O vacancy near the interface between monoclinic HfO₂(001) and amorphous SiO₂, HfO₂ on top, site 5.9 Å inside monoclinic HfO₂, counted from interface 2, coordinated to 3 Hf by hybrid DFT (HSE06) (remark: one site in one model; this method missed its lab check) -> vertical -1→-2 transition level above the VBM of monoclinic HfO₂ 6.21 eV, E_relax after vertical transition (-1 → -2) 0.65 eV, vertical -2→-1 transition level above the VBM of monoclinic HfO₂ 4.81 eV, E_relax after vertical transition (-2 → -1) 0.76 eV, total mass-weighted displacement, -1/-2 2.7 amu^½ Å